First-principles data

bimolecular surface reaction of Al(CH3)2 and WBr5 adsorbates to Al(CH3)2Br and WBr4 adsorbates on the (110) face of tungsten by harmonic transition-state theory on optB88-vdW//rev-vdW-DF2 (remark: the same calculation in rev-vdW-DF2 missed its lab check on barriers; close to its periodic image, so may depend on the cell's size; only an estimate, as no saddle converged; a reactant or product has no intact minimum) -> log10 of the forward rate constant in s⁻¹ (200 °C, per site at unit coverages) 13.0, log10 of the forward rate constant in s⁻¹ (300 °C, per site at unit coverages) 13.1, log10 of the forward rate constant in s⁻¹ (400 °C, per site at unit coverages) 13.1
reaction Rh(acac)(CO)2* → Rh(acac)(CO)* + CO* on Rh(111) precovered with 5.1 O per nm², 1.57 nm² cell, acac: acetylacetonate by harmonic transition-state theory on r2SCAN+rVV10//rev-vdW-DF2 (remark: the same calculation in rev-vdW-DF2 missed its lab check on clean surfaces' barriers; the slab's lower magnetic state isn't used; may be too fast, as any rise to the separated fragments isn't counted) -> log10 of the forward rate constant in s⁻¹ (200 °C) 7.8, log10 of the forward rate constant in s⁻¹ (300 °C) 8.7, log10 of the forward rate constant in s⁻¹ (400 °C) 9.4, log10 of the reaction probability per collision from the gas (300 °C, if the layer doesn't block it) 0.0